Calculated properties

crystal; symmetry; case; theory; remark; result
AuAl2; -; (311) film, ca. 13 Å thick, outermost aluminum exchanged for indium; HISS+SOC; -; theoretical band gap 0.00 eV
Ta3TiC4; No. 166; (11-20) surface plane, 6.2-Å-thick slab; HISS; -; theoretical band gap 0.00 eV
MnAu2Al; P63/mmc; neutral Al vacancy, 32-atom cell, from the pure elements; hybrid DFT (HSE06); doubtful: it includes the strain energy of another functional's geometry; defect formation energy 1.67 eV
Ni6AgS8; No. 148; neutral v_{S} (next to 1 Ag and 3 Ni), 30-site supercell; SOGGA; -; density of states within about 0.4 eV of the Fermi level 0.606 states/eV per atom